PBEsol on r²SCAN geometries predicts that Hf on Nb's site in amorphous Ni60Nb40 (mean over sites) (remark: not checked against measurements; a learned potential made the glass; only 2 sites gave a value; sites were chosen for an easy hop of the host's atom) has a binding energy to a neighbouring Nb vacancy (positive if they attract) of 0.13 eV and a barrier to hop into a neighbouring Nb vacancy of 0.53 eV.
transition-state theory on RPBE with r²SCAN+rVV10's prefactor predicts that a single adatom of Sb at a step of type A (square microfacet) on Os(0001) (remark: the same calculation in r2SCAN+rVV10 missed its lab check on barriers) has a rate per path of hopping on the terrace (25 °C) of 4.7e+08 s⁻¹, a rate per path of hopping on the terrace (100 °C) of 2.5e+09 s⁻¹, a rate per path of hopping on the terrace (250 °C) of 1.7e+10 s⁻¹ and a rate per path of hopping on the terrace (400 °C) of 4.9e+10 s⁻¹.
r2SCAN gives SiO2 (P42/mnm, no. 136) (rutile-type, tension parallel to [110] (other stress components fully relaxed)) (remark: past the first instability in r2SCAN) a volume change (at 20% tensile strain) of 19.8 %.
DD-PBE0 on HSE06 geometries predicts that W(Hf) in ferroelectric orthorhombic HfO2 (charge +1, spin 1/2, about C1 symmetry, nucleus: Hf with 7 O at 2.03 to 2.26 Å, 3.47 Å from the atom with the most spin) (remark: the electron may be partly the host's own) has a net spin on the atom (in its Voronoi cell) of 0.002 electrons.
HSE06 predicts that a near-interfacial V_Si center in a Si4O5N2-on-Si(001) stack (5.1 Å into the Si from interface 1, at a site bonded to 4 Si) (remark: one site in one model; this method missed its lab check) has an isotropic Si-29 hyperfine coupling of the atom with the most spin (charge state -1) of -455.5 MHz.
HSE06 ΔSCF on r²SCAN+rVV10 geometries gives an N atom (bonded to 2 C, and to La of the surface) of intact adsorbed pyridine on clean hexagonal La2O3(0001) (coverage 0.83 × 10¹⁴ cm⁻²) (remark: its lab check passed, but had no case like this; a little less sure, as it converged slowly) a core-level N 1s binding energy (from the vacuum level of the adsorbate-free surface, calibrated to one measured line) of 404.40 eV.
r2SCAN predicts that Al substituting for Co at the coincidence interface of Si-terminated CoSi2(111) with Si-terminated 3C-SiC(111) (substituting for Co 1.2 Å from the interface plane, one solute atom per 1.10 nm², matched at 9:13 surface cells, rotated by 13.9°, SiC strained by 1.5% and 1.5%) (remark: not checked against measurements; an idealized interface, with no sites tried inside the SiC) has a segregation energy from a substitutional site in bulk CoSi2 (negative if bound) of -0.85 eV.
HSE06 predicts that Zn(i) in rock-salt PbSe (Fm-3m, no. 225) (remark: a further charge may be stable; a lower state may be missing; this method missed its lab check) has a highest stable charge of 2 e and a lowest stable charge of 0.00 e.
PBEsol on rescaled r²SCAN geometries gives B bound to the Ni vacancy in Ni2Al3 (P-3m1, no. 164) (B neighbouring 8 Al and 3 Ni, vacancy creation included, B dissolved from rhombohedral α-B, Ni removed to its elemental phase) (remark: not checked against measurements) a solution energy (without zero-point energy) of 2.50 eV.
HSE06 on r²SCAN geometries gives a Zn atom (bonded to 4 O; 3.56 Å from the defect) at an O vacancy (charge +2; the missing O was bonded to 1 In and 2 Zn; nearest metals Zn at 2.0 Å, Zn at 2.1 Å, In at 2.2 Å, Zn at 3.4 Å and Zn at 3.6 Å) in amorphous In-Zn-O with In:Zn = 1:1 (remark: such values missed their lab check; a learned potential made the glass) a quadrupole coupling C_Q of ⁶⁷Zn of -28.1 MHz.
HSE06 predicts that the W(In)–V(Ga) pair in InGaZnO4 (P2/m, no. 10) (ordered-cation cell, In site, coordination number 6 (O), d_avg = 2.19 Å, M = 2 μB (q = +2), M = 1 μB (q = +1)) (remark: from an extrapolated curve; such barriers missed their lab check, and real ones can be far lower) has a classical capture barrier from the configuration-coordinate curves (electron capture at charge +2) of 0.35 eV.
rev-vdW-DF2 with spin-orbit coupling predicts that a 3-layer stack of α-In2Se3-type Ga2Se3 (fourfold side down) in AbBcA BaAcB AbBcA stacking (bottom-up stacking notation, uppercase anions) (remark: not checked against measurements; rough, as the gap is nearly or fully closed) has a share of the conduction band minimum on layer 2 from the bottom of 0.00 % and a share of the conduction band minimum on layer 3 from the bottom of 96 %.
LDA on PBEsol geometries predicts that V randomly substituted for Al in NiAl (Pm-3m, no. 221) (24% of Al sites or 11.8 defects per 100 total sites, initial magnetic moments parallel) has a mean size of an atom's magnetic moment of 0.04 μB and a largest size of an atom's magnetic moment of 0.96 μB.
ωB97M-V//ωB97X-D3(BJ) gives the gas-phase abstraction SiH(N(CH3)2)3 + CH3 → SiH(N(CH2)(CH3))(N(CH3)2)2 + CH4 a Eckart tunneling factor at the highest transition state (100 °C) of 5, a Eckart tunneling factor at the highest transition state (200 °C) of 2.6, a Eckart tunneling factor at the highest transition state (300 °C) of 1.9 and a Eckart tunneling factor at the highest transition state (400 °C) of 1.6.
CCSD(T)//ωB97X-D3(BJ) predicts that the dissociative (e,2e) ionization of gas-phase Pt(CO)3(NH3) to NH3⁺ and neutral Pt(CO)3 (remark: not checked against measurements) has a thermochemical threshold energy at 0 K of 10.34 eV.
rev-vdW-DF2 gives the band of the Si-O stretch of OH bonded to Si (mixed with the motion of the slab's own bonds; 4 modes per cell) on silicon (100)-(2×1) surface with one OH group and one hydrogen atom per dimer and the groups lined up on one side of the row (simulation cell of 1.2 nm²) a mean length of the stretching bonds of 1.685 Å.
B3LYP-D4/C-PCM gives the aqueous cleavage of the Sc-N bond of Sc(OH)F(H2O)-NHSc(OH)2(H2O) (a cluster model of ScN) by HF2⁻ (3 further explicit waters, etchant at 1 mol/L, a path on which the metal first binds the new group) (remark: this method missed its lab check; the metal has fewer neighbors than in many solids, so may react far more easily than its film; the metal may hold too few waters; ωB97M-V's barriers on metals are below measured ones; forms with a further bridge, which can be much lower, were left out) a Gibbs energy rise at 25 °C (between the two points that set ωB97M-V's barrier) of 56.7 kJ/mol.
HSE06 predicts that an O vacancy near the interface of orthorhombic Hf0.5Zr0.5O2(100) on amorphous Al2O3 (5.8 Å into the orthorhombic Hf0.5Zr0.5O2 from interface 2, at a site bonded to 2 Hf + 1 Zr) (remark: one site in one model; this method missed its lab check) has a transition level above valence band of amorphous Al2O3 (+1/0) of 3.53 eV and a transition level below conduction band of amorphous Al2O3 (+1/0) of 1.91 eV.
rev-vdW-DF2 gives Al(C2H5)Cl adsorbed on Al-terminated D023-ZrAl3(110) a net Bader charge on the adsorbate of -0.57 e, a work function change on adsorption (one adsorbate per 1.47 nm²) of 0.07 eV and a highest harmonic wavenumber of the adsorbate of 2982 cm-1.
PBEsol ΔSCF on r²SCAN+rVV10 geometries gives a C atom (in C8H20N2Si; bonded to N and 3 C; C-N 1.49 Å, C-C 1.53 Å) of reacted SiH2(NHtBu)2 (split into C8H20N2Si (on Ir) and 2 × H (on Ir)) on pristine Ir(111) (coverage 0.63 × 10¹⁴ cm⁻²) (remark: not checked against measurements; other products may be lower; a charge-transfer final state, so the main line may lie higher) a core-level C 1s binding-energy shift (relative to C bonded to N and 3 C in gaseous SiH2(NHtBu)2, after adding the adsorbate-free surface's work function) of -0.09 eV.
r2SCAN predicts that the S(O)–V(Ga) pair in beta-Ga2O3 (C2/m, no. 12) (mean bond lengths 1.84 Å to the 4 O neighbours of the Ga site and 1.91 Å to the 3 Ga neighbours of the O site, net magnetization 1 μB at charge -2 and 0 μB at charge -3) (remark: one charge is never the lowest (negative U); such values missed their lab check) has a relaxation energy (charge -2, from the geometry of charge -3) of 0.89 eV, a Huang Rhys factor (charge -2, from the geometry of charge -3) of 24, an effective phonon energy (charge -2, along the -2/-3 configuration coordinate) of 30 meV, a relaxation energy (charge -3, from the geometry of charge -2) of 0.93 eV, a Huang Rhys factor (charge -3, from the geometry of charge -2) of 25 and an effective phonon energy (charge -3, along the -2/-3 configuration coordinate) of 30 meV.
HSE06 predicts that substitutional La on an Hf site near the amorphous HfO2/amorphous InGaZn4O7 interface (5-coordinated site (all O) in amorphous HfO2, 0.8 Å away from interface 1) (remark: one site in one model; involves a charge at which the stack's own anions bond to each other; this method missed its lab check; includes rebonding) has a mass-weighted displacement ΔQ between the charge states (+1/-1) of 10.7 amu^½ Å.
HSE06 on r²SCAN geometries predicts that GaN (P63mc) with Pb on 2.78% of the Ga sites (1.2×10²¹ cm⁻³) (periodic array of neutral dopants, at the undoped r2SCAN lattice, no spin-orbit coupling) (remark: not checked against measurements) has a calculated band gap of the undoped host of 3.199 eV and a calculated gap between the doped cell's filled and empty bands (at the sampled k-points) of 0.524 eV.
RPBE//rev-vdW-DF2 predicts that the reaction MoCl5* → MoCl4* + Cl* on Si-terminated tetragonal MoSi2(112) precovered with 6.5 CH3 per nm² (A = 1.24 nm²) (remark: the layer has a lower arrangement that the search missed; the surface itself rearranges; may include a further rebuilding of the surface; it binds differently on the clean surface) has an energy of the transition state less that on the clean surface, both relative to the gas of 2.62 eV.